r2SCAN+rVV10 gives the band of the Hf-O stretch of OH bonded to Hf (mixed with the motion of the slab's own bonds; the higher in wavenumber of 2 such; one mode per cell) at the reacting site after the step Hf-O-H* + SiH(NMe2)3 → Hf-O-SiH(NMe2)2* + HNMe2 (earlier: HfCl4 binds at O-H and loses Cl as HCl, then H2O replaces the grafted group's Cl with OH, releasing HCl (three times)) on SiO2(101) (α-cristobalite, 4.9 single silanols/nm²) (cell covering 1.6 square nanometres) (remark: the product may have lower forms; less sure, as it couples to atoms that were held) a contribution of the assigned motion to the band of 70 %. r2SCAN+rVV10 predicts that the band of the symmetric Si-N stretch of N bonded to Hf and two Si (one mode per cell) at the reacting site after the step N-HfCl(NH2)2* + NH3 → N-Hf(NH2)3* + HCl (earlier: HfCl4 binds at N-H and loses Cl as HCl, then NH3 replaces the grafted group's Cl with NH2, releasing HCl (twice)) on β-Si3N4(0001) surface terminated with 6.0 NH2 and 6.0 NH per nm² (cell covering 1.5 square nanometres) (remark: the product may have lower forms; less sure, as it couples to atoms that were held) has a contribution of the assigned motion to the band of 28 %. r2SCAN+rVV10 predicts that the band of the symmetric Mo-Cl stretch of Cl bonded to Mo (mixed with the motion of the slab's own bonds; skeletal bend at Mo bonded to three Cl and two O; one mode per cell) at the reacting site after the step O-MoCl4* + H2O → O-MoCl3(OH)* + HCl (earlier: MoCl5 binds at O-H and loses Cl as HCl) on hydroxylated α-Al2O3(0001), with 15.3 bridging OH per nm² (1.4 nm² cell) (remark: the product may have lower forms; less sure, as it couples to atoms that were held) has a contribution of the assigned motion to the band of 49 %. r2SCAN+rVV10 gives the band of the bend of OH bonded to two Zn (mixed with the bend of OH bonded to Al and In; bend of OH bonded to Ga; the higher in wavenumber of 2 such; one mode per cell) at the reacting site before the step O-AlCl2* + H2O → O-AlCl(OH)* + HCl (earlier: AlCl3 monomer binds at O-H and loses Cl as HCl) on a-InGaZnO4 (6.9 OH/nm²) (cell covering 1.2 square nanometres) (remark: one small patch, and a learned potential made the glass) a contribution of the assigned motion to the band of 41 %. r2SCAN+rVV10 gives the band of the Hf-O stretch of OH bonded to Hf and Mo (mixed with the skeletal bend at Mo bonded to Cl and four O; Hf-O stretch of O bonded to Hf and Mo; one mode per cell) at the reacting site after the step O-H* + MoO2Cl2 → O-MoO2Cl* + HCl on a-HfO2 (6.7 OH/nm²) (cell covering 1.2 square nanometres) (remark: one small patch, and a learned potential made the glass; the product may have lower forms; less sure, as it couples to atoms that were held) a contribution of the assigned motion to the band of 50 %. r2SCAN+rVV10 gives the band of the wag of CH2 bonded to C and Ru (one mode per cell) at the reacting site after the step Pt(MeCp)Me3 → C9H15Pt* + H* (Pt(MeCp)Me3 dissociates at a C-H bond of the ring's methyl) on clean Ru(0001) (cell covering 1.0 square nanometres) (remark: the product may have lower forms) a contribution of the assigned motion to the band of 78 %.